PbSnTeSe (R3m) was studied in r2SCAN+rVV10, where its volume equals 30.4 Å^3/atom. Within vdW-DF-cx, Ga4Se3 (Pnnm) is found to have a volume of 22.2 Å^3/atom. Within optB86b-vdW, Ba15O14 (P-3m1) is found to have a volume of 22.1 Å^3/atom. Within r2SCAN+rVV10, Sn2Al7GeSiSb7 (P3m1) is found to have a volume of 28.9 Å^3/atom. PbSeS (Ima2) was studied in r2SCANh, where its volume equals 25.5 Å^3/atom. Within DFT-r2SCAN, K3H2 (P-3m1) is found to have a volume of 31.1 Å^3/atom. Within DFT-r2SCAN, Pb2HgAuThRa (P3m1) is found to have a volume of 32.2 Å^3/atom. Al7Ga4NaO16 (P6_3/mmc) was studied in DFT-r2SCAN, where its volume equals 10.5 Å^3/atom. In5Ta5O4CN2F20 (P4mm) was studied in DFT-HSE06, where its volume equals 20.8 Å^3/atom. Hf5N4 (I4/m) was studied in DFT-r2SCAN, where its volume equals 12.8 Å^3/atom. Within r2SCAN+rVV10, HgZnBr4 (R-3m) is found to have a volume of 27.1 Å^3/atom. AtBr (Pnma) was studied in HSE06+D3, where its volume equals 35.7 Å^3/atom.